Computed values

r²SCAN+D3(BJ) run on YCl (yttrium monochloride) (R-3m), 2D slab, 2 layers thick finished: average DOS within approximately ±0.2 eV of the Fermi level = 1.805 states/eV per atom
GGA-PBEsol run on GaAl2P3 (P3m1), Ge_Ga center, dopant: Ge, 11.1% finished: length of lattice vector a = 3.863 Å, cell length c = 9.438 Å, average distance from the dopant site to its 4 nearest neighbors = 2.367 Å, change in average atomic volume = -0.141 %